LAK on r2SCAN geometries run on amorphous GaZnO_x (Ga/Zn = 2/1), O atom (bonded to 3 Ga at 1.85 to 1.89 Å), pristine, quenched model 6 (remark: such values missed their lab check; a learned potential made the glass) finished: quadrupole coupling C_Q of ¹⁷O = 5.48 MHz
HSE06 on r2SCAN geometries run on amorphous In-Ga oxide (In:Ga = 2:1), O atom (bonded to 3 In; 3.51 Å from the defect) at an O vacancy (charge +2; the missing O was bonded to 2 In and 1 Ga; nearest metals Ga at 2.1 Å, In at 2.3 Å, In at 2.4 Å, In at 3.4 Å and In at 3.6 Å) (remark: such values missed their lab check; a learned potential made the glass) finished: quadrupole coupling C_Q of ¹⁷O = 4.89 MHz